[LAK ΔSCF on r²SCAN geometries] amorphous InGaZnO4, metal with a share of the trapped electrons at an O vacancy holding one H (charge -1; with two electrons trapped on metals) (remark: not checked against measurements; a learned potential made the glass; some sites may ionize in a larger cell; some sites aren't minima in HSE06; some sites include a lasting rearrangement of the glass; most sites are probably less stable than at charge +1): 1σ spread of the Ga 2p core-level binding-energy shift over 36 sites where that atom is Ga = 0.28 eV
[GGA-PBEsol] aluminum in Fm-3m, No. 225, randomly placed Nb atoms on Al sites, defect-to-lattice-site ratio 2.9:100: typical nearest-neighbour Nb–Nb separation = 4.41 Å, typical dNN(Nb→Al) = 2.79 Å, typical nearest-neighbour Al–Al separation = 2.81 Å
[r²SCAN with half a core hole] amorphous In-Ga oxide (In:Ga = 2:1), O atom (neighbours Ga at 2.01 Å (which has 6 O), In at 2.07 Å (6 O), In at 2.11 Å (6 O)), defect-free, quenched sample 3, 1 eV broadening, energy scale calibrated to ZnO's measured peak (remark: not checked against measurements; a learned potential made the glass): O K-edge XANES peak height (absolute cross section, peak 1 of 2) = 0.83 Mb, cross section at the 2nd of 2 maxima in the O K-edge NEXAFS = 1.22 Mb
[r²SCAN+rVV10//rev-vdW-DF2] Hf(NH3)Cl3 adsorbed on Hf/N-terminated HfN(100) (remark: the same calculation in rev-vdW-DF2 missed its lab check): energy of formation from Hf(s), HCl(g), NH3(g) and H2(g) = -8.64 eV
[r²SCAN-D4/SMD//B3LYP-D4 with no outer waters] aqueous conversion of [Hf(C4H4O5)(H2O)5]²⁺ (dodecahedral, singlet, ligand bound by 1 alcohol O and 2 carboxyl O, protonated at carboxyl O) to [Hf(C4H4O5)(H2O)6]²⁺ (dodecahedral, singlet, ligand bound by 1 alcohol O and 1 carboxyl O, protonated at carboxyl O), balanced by liquid water; ligand, in any protonation state: L-malate (remark: not checked against measurements): ΔG° at 25 °C = 1.7 kJ/mol
[GGA-PBEsol] one Co atom coadsorbed with 0.25 monolayer of I on Pt(111) (remark: the same calculation in r2SCAN+rVV10 missed its lab check on metal adatoms; the added element's arrangement is assumed; one such structure, met by chance): Ead from the free atom, after surface incorporation or rearrangement = -5.076 eV
[LC-ωPBE-D3(BJ)/SMD//B3LYP-D4] the aqueous cleavage of the Si-N bond of Si(NH2)F2-N(SiH3)2 (a cluster model of silicon nitride) by HF with HCl, 3 further explicit waters, etchant at 1 mol/L, its parts already together, associative path (remark: this method missed its lab check; in ωB97M-V/SMD it lies below a neighboring minimum, so is no barrier from that side): Gibbs free energy difference ΔG at 25 °C of transition state 1 (Si-F formation accompanied by H transfer) with respect to the sum of the isolated reactants = 18.1 kJ/mol, Gibbs free energy of TS3 (H transfer) relative to the separated reactants at 25 °C = -42.0 kJ/mol
[HSE06 ΔSCF on r²SCAN+rVV10 geometries] hydroxylated hexagonal La2O3(0001) surface at a coverage of 10.0 OH nm⁻², surface O atom (bonded to 3 La, and to Hf of the adsorbate; 0.7 Å below the adsorbate-free surface's top heavy atom) beside intact adsorbed HfCl4, adsorbate coverage of 0.83 per nm² (remark: its lab check passed, but had no case like this; one of several forms of this termination; the surface is metastable, as it has a lower form; the substrate's O line converged slowly; a bond of the surface opens; a little less sure, as it converged slowly): O 1s CLS relative to the substrate component = 1.09 eV
[HSE06 ΔSCF on r²SCAN geometries] carbon in Fd-3m, No. 227, nearest-neighbor Mg_C–N_C pair, charge -1, atom: C with 3 C at 1.48 Å and 1 Mg at 1.83 Å, 1.8 Å from the defect (remark: such values missed their lab check; one k-point can split like atoms by about 0.3 eV): C 1s core-level binding energy shift from the defect-free crystal = -4.06 eV
[HSE] cubic Y2O3 in Ia-3, Al on Y's site, on the Y site with 6 O neighbours at a mean 2.28 Å, net spin 0 μB at charge 0 and 1 μB at charge -1 (remark: the host also self-traps holes; such values missed their lab check): free-to-bound emission linewidth at 0 K (hole capture in charge state -1) = 0.55 eV
[r²SCAN+rVV10//rev-vdW-DF2] elementary step RhH(PF3)4* → Rh(PF3)4* + H* on NH-covered Rh(111) with 5.7 preadsorbed NH per nm², surface cell area 1.57 nm² (remark: the same calculation in rev-vdW-DF2 missed its lab check on clean surfaces' barriers; any barrier to entering the layer is left out; the slab's lower magnetic state isn't used): ETS relative to the gas-phase reactant = -1.96 eV
[r²SCAN+rVV10] α-cristobalite SiO2(101) with 4.9 NH2 per nm², band of the Si-N stretch of NH bonded to Hf and Si (one mode per cell) at the reacting site after the step N-H* + Hf(NEtMe)4 → N-Hf(NEtMe)3* + HNEtMe, 1.6 nm² cell (remark: one of several forms of this termination; the product may have lower forms): average length of the stretching bonds = 1.690 Å, longitudinal Cartesian force constant between the bonded atoms = 22.1 eV/Å², assigned motion's contribution to the vibrational band = 59 %